DFT results

| crystal | system | theory | remark | result |
|---|---|---|---|---|
| amorphous HfO2 with 6.7 OH per nm², carrying the product of O-H* + MoOF4 → O-MoOF3* + HF | reaction MoOF3* + H2 → MoHF3(OH)*, 1.19 nm² cell | r2SCAN+rVV10 | one patch of a glass that a learned potential made; the precursor's own reaction is doubtful | d(H–O) of the new bond in the product 0.96 Å; d(Mo–H) of the new bond in the product 1.66 Å |
| TiN(111), with a full layer of O in the places of the next N, and H on one O in three, carrying the product of O-H* + Ru(dmbd)(CO)3 → O-Ru(CO)3(dmbd·H)* | reaction Ru(CO)3(dmbd·H)* + H2 → RuH(CO)3(dmbd·H)* + H* (with that H on an atom that held the fragment), 0.93 nm² supercell | r2SCAN+rVV10 | - | d(H–O) of the new bond in the product 0.99 Å; d(Ru–H) of the new bond in the product 1.67 Å |